Pt(MeCp)Me3 adsorbed on bare Si0.5Ge0.5(100), with buckled dimers (p(2×2)) (intact molecule, surface coverage 0.82 nm^-2) was studied in r²SCAN+rVV10 (remark: partly dissociated, with a bond stretched by over 18%; one random arrangement of the alloy; at best metastable, as a reacted form is lower in r2SCAN+rVV10), where its ΔE_def of the adsorbate equals 2.48 eV and its adsorbate-slab interaction energy, excluding deformation energies equals -5.06 eV.